In4Sn4BiSb3 [No. 215] was studied in PBEsol (remark: doubtful: the cell and its end members may not have kept one structure), where its enthalpy of mixing ΔH_mix from the F-43m end members InSnBi and InSnSb equals -0.182 meV atom⁻¹.